Crystal  Case  Method  Remark  Result
cluster of 5 tungsten atoms on the (101) face of α-cristobalite SiO2 bearing 4.9 silicon-bound CH3 groups per square nanometer  lowest-energy structure found, unreacted with the surface  rev-vdW-DF2  the same calculation in r2SCAN+rVV10 missed its lab check; rests on an intact structure that is metastable against reacting with the surface  binding energy per atom against isolated adatoms (positive if bound) 4.53 eV; energy to detach one atom as an isolated adatom 6.31 eV; energy to split into adsorbed clusters of 3 and 2 atoms 6.79 eV
amorphous In-Ga-O with In:Ga = 1:2  Ga atom (bonded to 5 O; 3.71 Å from the defect) at an O vacancy (charge 0; the missing O was bonded to 2 In and 1 Ga; nearest metals Ga at 1.6 Å, In at 1.9 Å, In at 2.4 Å, Ga at 3.0 Å and Ga at 3.4 Å)  LAK on r2SCAN geometries  such values missed their lab check; a learned potential made the glass  quadrupole coupling C_Q of ⁷¹Ga 26.7 MHz
monoclinic HfO2  N_O, on O bonded to 3 Hf at 2.08 Å on average, magnetization 1 μB per cell at charge +6 and 0 μB per cell at charge +5, not the lowest-energy form at charge +5  HISS  it has rearranged away from the named sites; an unsure charge correction; such values missed their lab check  relaxation energy (charge +6, from the geometry of charge +5) 1.82 eV; Huang Rhys factor (charge +6, from the geometry of charge +5) 56; effective phonon energy (charge +6, along the +6/+5 configuration coordinate) 29 meV; relaxation energy (charge +5, from the geometry of charge +6) 2.00 eV; Huang Rhys factor (charge +5, from the geometry of charge +6) 51; effective phonon energy (charge +5, along the +6/+5 configuration coordinate) 36 meV
amorphous SiBCN network in which 8% of the atoms are hydrogen (simulation cell Si28B24N54C8H10)  reaction B-N + HF → B-F + H-N of one molecule with one B-N bond, at one 1.45 Å bond picked for a low transition state and for a low product, with the attacked B bonded to 3 N, and the leaving N to 1 H and 2 B at angles of 104° and 118° to the bond  r2SCAN on r2SCAN+rVV10 geometries  barely checked against measurements; the glass is a bond-switching model; this glass's gap and easiest reactions may be those of defects; probably about 0.2 eV too low, to judge by coupled cluster on molecules; the highest of 2 saddles; the attacked bond doesn't fully break  transition-state energy (relative to the free gas and the empty glass) -0.44 eV; activation barrier (from the molecule's lowest state beside the bond) 0.13 eV
ZnO  (N_O–Zn_i) defect complex, charge +2, spin 1/2, about C1 symmetry, nucleus: O with 4 Zn at 1.92 to 2.02 Å, 3.22 Å from the atom with the most spin  DD-PBE0 on HSE06 geometries  -  isotropic ¹⁷O hyperfine coupling a -5.68 MHz; axial ¹⁷O hyperfine coupling b (A∥ = a + 2b) -7.28 MHz; quadrupole coupling eQVzz/h of ¹⁷O -1.05 MHz; net spin on the atom (in its Voronoi cell) 0.040 electrons
a-InGaZnO4 obtained at a quenching rate of 3 K ps⁻¹  O atom (bonded to 1 Ga and 2 Zn at 1.79 to 2.02 Å), quenched structure 7, no defects  r²SCAN  such values missed their lab check; a learned potential made the glass  quadrupole coupling C_Q of ¹⁷O 4.77 MHz; field-gradient asymmetry η 0.37
surface reaction Co(CH2CHCH2)* + H* → Co* + CH3CHCH2* on the Si-terminated CoSi2(111) surface  -  r2SCAN+rVV10//rev-vdW-DF2  the same calculation in rev-vdW-DF2 missed its lab check; the saddle is only one stage's, and another may be higher; DFT didn't follow the whole path  activation barrier from the separately adsorbed reactants 1.35 eV
ZB AlN containing 16.7% calcium and 16.7% zirconium (cation basis)  0 GPa, Al32Ca8Zr8N48 quasirandom supercell, single configuration  r²SCAN  not checked against measurements  lattice constant a 4.612 Å
bimolecular surface reaction of RuCl2(CO)3 and AlH2 adsorbates to RuCl(CO)3 and AlH2Cl adsorbates on the (0001) face of ruthenium  -  RPBE//rev-vdW-DF2  this method puts whole depositions too far uphill  reaction energy (each species adsorbed separately) -1.28 eV
isolated system of one neutral scandium atom and one neutral indium atom  putative electronic ground state  scalar-relativistic r2SCAN  -  highest occupied orbital energy (0.3 Å apart) -3.50 eV; highest occupied orbital energy (0.35 Å apart) -3.00 eV; highest occupied orbital energy (0.4 Å apart) -3.42 eV; highest occupied orbital energy (0.45 Å apart) -3.50 eV; highest occupied orbital energy (0.5 Å apart) -3.35 eV; highest occupied orbital energy (0.6 Å apart) -3.91 eV
bare C54-TiSi2(001)  MoCl5 adsorbed on a full inhibitor layer of acetic acid (bound by AcOH → C2H3O2* + H*; 3.2 per nm²), 1.57 nm² cell  optB88-vdW//r2SCAN+rVV10  not checked against measurements; includes a rearrangement of the surface; the slab has a lower form  molecular adsorption energy (negative if bound) -1.67 eV
H atom transfer from adsorbed CH3CCH3 to the Al-terminated Al3Ti(110) surface, leaving CH3CCH2*  -  harmonic transition-state theory on r2SCAN+rVV10//rev-vdW-DF2  the same calculation in rev-vdW-DF2 missed its lab check on barriers  log10 of the forward rate constant in s⁻¹ (200 °C) 1.4; log10 of the forward rate constant in s⁻¹ (300 °C) 3.4; log10 of the forward rate constant in s⁻¹ (400 °C) 4.8; log10 of the backward rate constant in s⁻¹ (300 °C, per site at unit coverages) 4.7